DFT results

Task: estimate the DFT (PBEsol) result for Hf3TaN3 in R3m.
Answer: lowest optical phonon at the zone centre (negative if imaginary) 59.36 cm⁻¹

Task: estimate the DFT (PBEsol) result for rhombohedral In2ScLaO6 in R-3, No. 148 (lattice fixed to that of LaAlIn2O6).
Answer: lowest optical phonon at the zone centre (negative if imaginary) 108.9 cm⁻¹, mean electronic relative permittivity 4.235, long-wavelength refractive index (mean over directions) 2.058 and birefringence (extraordinary less ordinary index) -0.062

Q: What does r²SCAN+rVV10 give for monoclinic In2ScSbTe6 in Pm, No. 6?
A: The lowest optical phonon at the zone centre (negative if imaginary) is 19.74 cm⁻¹.

Q: What does DFT (PBEsol) give for trigonal YMgSiGe2 in P3m1, No. 156?
A: The lowest optical phonon at the zone centre (negative if imaginary) is 99.99 cm⁻¹.

Task: estimate the r²SCAN+rVV10 result for trigonal SnZrSe3Te in P3m1, No. 156.
Answer: lowest optical phonon at the zone centre (negative if imaginary) 20.30 cm⁻¹

Q: What does r2SCAN meta-GGA give for tetragonal lithium peroxide (LiO) in P4_2/mnm, No. 136 (uniaxial strain ∥ [100]: -1.6%)?
A: The lowest optical phonon at the zone centre (negative if imaginary) is 124.9 cm⁻¹.

Q: What does AM05 give for tetragonal YLa2MgN in P4/mmm, No. 123?
A: The lowest optical phonon at the zone centre (negative if imaginary) is 84.26 cm⁻¹.

Task: estimate the DFT (PBEsol) result for tetragonal ScZn2LiSe4 in I-42m, No. 121.
Answer: lowest optical phonon at the zone centre (negative if imaginary) 62.76 cm⁻¹, mean electronic relative permittivity 6.429, long-wavelength refractive index (mean over directions) 2.535 and birefringence (extraordinary less ordinary index) 0.075